Calculated properties

Calculations on the gas-phase dissociative ionization e⁻ + S2F10 → SF5⁺ + SF5 + 2 e⁻ (parent molecule: disulfur decafluoride) with PBE0-D3(BJ)//ωB97X-D3(BJ) (remark: not checked against measurements) yield a 0 K thermochemical limit for the reaction of 11.12 eV.